With MACE-MPA-0 (machine-learned potential), we obtain for wolframite-type MnMoO<sub>4</sub> ((001) plane strained biaxially by -2.25%, remaining dimensions unchanged) an energy relative to the unstrained cell of 11.28 meV/atom and a mean in-plane stress, positive in tension of -7.043 GPa.
Calculations on intermetallic HfAgZn<sub>2</sub> (space group Fm-3m, No. 225) with DFT (r2SCAN) yield a density of 10.61 g/cm³, a mean distance to the nearest neighbour of 2.768 Å, a lattice constant a of 6.392 Å and a mean distance from the Hf site to its 8 nearest neighbours of 2.768 Å.
Calculations on intermetallic NbMnIrAl (space group F-43m, No. 216) with r2SCAN+SOC yield a density of states within about 0.2 eV of the Fermi level of 0.039 states/eV per atom.
Calculations on intermetallic AuPbBi (space group P3m1, No. 156) with MACE-MPA-0 (machine-learned potential) (remark: without LO-TO splitting) yield a highest zone-center phonon frequency of 114 cm-1.
With rVV10, we obtain for C<sub>5</sub>FeSe<sub>5</sub> (space group C2/c, No. 15) a formation energy of 0.92 eV/atom.
Calculations on Lu<sub>4</sub>NO<sub>3</sub> (space group Pm-3m, No. 221) with vdW-DF-C09 yield a Poisson's ratio (Hill average) of 0.245, a longitudinal speed of sound in a polycrystal of 5.006 km/s, a transverse speed of sound in a polycrystal of 2.909 km/s and an elastic Debye temperature of 411.7 K.
Calculations on intermetallic HfCuIn (space group P-62m, No. 189) (ε<sub>biax</sub> = +1.5% in the (0001) plane) with BLYP yield a density of states within about 0.2 eV of the Fermi level of 0.498 states/eV per atom, an energy relative to the unstrained cell of 3.380 meV/atom and a mean in-plane stress, positive in tension of 1.730 GPa.
Calculations on C<sub>10</sub>H<sub>8</sub>I<sub>2</sub>F<sub>2</sub>N<sub>2</sub>Pt (space group P-1, No. 2) (at a pressure of 0.5 GPa) with r2SCAN+D3(BJ) (remark: doubtful) yield a hole mass (harmonic mean over directions) of 2.323 m_e.
Calculations on intermetallic TiMnIrPt (space group Pmmm, No. 47) with DFT (PBEsol) yield a density of 14.70 g/cm³, a mean distance to the nearest neighbour of 2.661 Å, a lattice constant a of 3.687 Å, a lattice constant b of 3.838 Å, a lattice constant c of 3.913 Å and a mean distance from the Ir site to its 12 nearest neighbours of 2.697 Å.
Calculations on Pb<sub>3</sub>Ge<sub>6</sub>C (space group R3m, No. 160) with DFT (PBEsol) yield a volume of 22.0 Å³/atom.
Calculations on In<sub>5</sub>AlAs<sub>4</sub>Sb<sub>2</sub> (space group P3m1, No. 156) with HISS yield a computed smallest direct gap of 0.315 eV and a hole mass (harmonic mean over directions) of 0.131 m_e.
Calculations on ruthenium cobalt silicide (Ru<sub>2</sub>CoSi) (space group F-43m, No. 216) with DFT (PBEsol) yield a formation energy of 0.01 eV/atom.
With ωB97X, we obtain for osmium oxide (OsO<sub>4</sub>) (space group I-42m, No. 121) (at a pressure of 4 GPa) a computed band gap of 9.15 eV.
With mTASK, we obtain for brownmillerite Ba<sub>2</sub>In<sub>2</sub>O<sub>5</sub> a mean electron effective mass of 0.30 m_e.
Calculations on Gd2Li2In (space group P4/mbm) with DFT (r2SCAN) (remark: without LO-TO splitting) yield a highest zone-center phonon frequency of 382 cm-1.
Calculations on intermetallic Nb<sub>15</sub>In (space group Pm-3m, No. 221) (+4.5% shear, axes [001] and [110]) with MS-B86bl yield a density of states within about 0.4 eV of the Fermi level of 1.093 states/eV per atom.